Simulation summary

[r2SCAN] orthorhombic barium indium oxide (Ba4In6O13) (Iba2, orthorhombic), (100) surface plane: surface energy per unit area = 0.9 J/m²
[r2SCAN] HfPdGe (F-43m), (110) surface: surface energy per unit area = 2.1 J/m²
[r2SCAN+rVV10] (011) triclinic TlCu3In6SiTe13 surface (P1, triclinic): surface energy per unit area = 0.4 J/m²
[r2SCAN] K3BaMn6Ga2As8 (P-3m1), (01-11) surface: surface energy per unit area = 0.6 J/m²
[r2SCAN] (113) tetragonal intermetallic Ca2AuIn8 surface (P4/mmm, tetragonal): surface energy per unit area = 0.6 J/m²
[r2SCAN+rVV10] CsSbP2S6 (P3), (10-12) surface (remark: perhaps lowered by a distortion): surface energy per unit area = 0.3 J/m²
[r2SCAN] orthorhombic yttrium titanium oxide (Y2Ti3O9) (Pnma, orthorhombic), (001) surface plane: surface energy per unit area = 1.3 J/m²
[PBEsol] Na7Au9S8 (C2), (001) surface: surface energy per unit area = 0.2 J/m²
[r2SCAN] (010) monoclinic Si2Te3 surface (Cm, monoclinic): surface energy per unit area = 0.4 J/m²
[r2SCAN] (010) monoclinic Pt2GeP2S surface (Pc, monoclinic): surface energy per unit area = 1.2 J/m²
[r2SCAN] monoclinic beryllium cadmium zinc phosphide (BeCdZn2P4) (P21, monoclinic), (11-1) surface plane: surface energy per unit area = 0.6 J/m²
[r2SCAN] monoclinic calcium tantalum niobium nitride (Ca4Ta3NbN8) (P2/m, monoclinic), (10-1) surface plane: surface energy per unit area = 1.1 J/m²
[r2SCAN] orthorhombic holmium nickel carbide (HoNiC2) (Amm2, orthorhombic), (111) surface plane, no spin: surface energy per unit area = 1.6 J/m²
[r2SCAN+U] orthorhombic bismuth molybdenum oxide (Bi2MoO6) (Pca21, orthorhombic), (131) surface plane: surface energy per unit area = 0.6 J/m²
[r2SCAN] tetragonal indium aluminum phosphide (InAl3P4) (I-42m, tetragonal), (110) surface plane: surface energy per unit area = 1.0 J/m²
[r2SCAN+rVV10] (100) orthorhombic Ga3GeSbAs2 surface (Imm2, orthorhombic): surface energy per unit area = 0.9 J/m²
[r2SCAN] (211) cubic intermetallic ErMgHg2 surface (Fm-3m, cubic): surface energy per unit area = 1.1 J/m²
[r2SCAN] triclinic cesium lithium titanium oxide (Cs2Li2TiO4) (P-1, triclinic), (001) surface plane: surface energy per unit area = 0.4 J/m²
[r2SCAN] hexagonal titanium tantalum nitride (Ti4TaN5) (P63/mmc, hexagonal), (10-10) surface plane: surface energy per unit area = 2.6 J/m²
[PBEsol] hexagonal scandium osmium germanide (ScOsGe) (P-62m, hexagonal), (0001) surface plane: surface energy per unit area = 2.3 J/m²
[r2SCAN+rVV10] MgHgSn2P4 (I-4), (211) surface: surface energy per unit area = 0.8 J/m²
[r2SCAN+rVV10] cubic magnesium rhodium selenide (MgRh2Se4) (Fd-3m, cubic), (100) surface plane (remark: may be polar): surface energy per unit area = 1.0 J/m²
[r2SCAN] CdIn2TiO6 (R3), (0001) surface (remark: may be polar): surface energy per unit area = 1.4 J/m²
[r2SCAN] (20-1) monoclinic Cs2LiAsO3 surface (P21/m, monoclinic): surface energy per unit area = 0.2 J/m²
[r2SCAN+rVV10] (301) tetragonal TlGeTe2 surface (I4/mcm, tetragonal): surface energy per unit area = 0.3 J/m²
[LDA] (011) orthorhombic intermetallic U8VMo2Tc surface (Pmmm, orthorhombic): surface energy per unit area = 2.5 J/m²
[r2SCAN] orthorhombic strontium iridium oxide (SrIr2O4) (Pnma, orthorhombic), (111) surface plane: surface energy per unit area = 1.4 J/m²
[r2SCAN+rVV10] hexagonal bismuth palladium telluride (BiPd3Te2) (P63/mmc, hexagonal), (10-10) surface plane: surface energy per unit area = 0.8 J/m²
[r2SCAN] tetragonal copper aluminum oxide (CuAlO2) (I-42d, tetragonal), (110) surface plane: surface energy per unit area = 1.3 J/m²
[r2SCAN] trigonal lithium antimonide (Li8Sb) (P-3m1, trigonal), (01-12) surface plane: surface energy per unit area = 0.5 J/m²
[r2SCAN+rVV10] rhombohedral thallium holmium telluride (TlHoTe2) (R-3m, rhombohedral), (10-17) surface plane: surface energy per unit area = 0.4 J/m²
[r2SCAN] HgCdIn2 (P4/mmm), (113) surface (remark: perhaps lowered by a distortion): surface energy per unit area = 0.3 J/m²